Simulation summary

- a free-standing (010) film of 2 cation layers cut from monoclinic (P21/c) Hf0.5Zr0.5O2, Hf and Zr in alternate planes, bare: HSE06 on r2SCAN+rVV10 geometries (remark: not checked against measurements; it may have no barrier to the lower form; only metastable) surface energy (mean of both faces) 2.05 J/m2, energy relative to the bulk monoclinic (P21/c) phase 1700.2 meV per cation, magnitude of the difference between its faces' vacuum levels 0.24 eV
- a free-standing (100) film of 6 cation layers cut from monoclinic (P21/c) ZrO2, at +1.5% biaxial strain, bare: one-shot HSE06 on r2SCAN+rVV10 orbitals and geometries (remark: not checked against measurements) surface energy (mean of both faces, relative to the equally strained crystal) 1.57 J/m2, energy relative to the bulk monoclinic (P21/c) phase without strain 489.0 meV per cation, energy of the equally strained crystal that it was cut from relative to the bulk monoclinic (P21/c) phase without strain 22.0 meV per cation
- c-HfO2 (111) slab in vacuum (Fm-3m, 5 cation layers), bare, held to its symmetry: r2SCAN+rVV10 (remark: not checked against measurements; keeps its phase only while its symmetry is held) surface energy (mean of both faces) 1.34 J/m2, energy relative to the bulk monoclinic (P21/c) phase 572.4 meV per cation, energy above the lowest structure found for this film 30 meV per cation, magnitude of the difference between its faces' vacuum levels 0.00 eV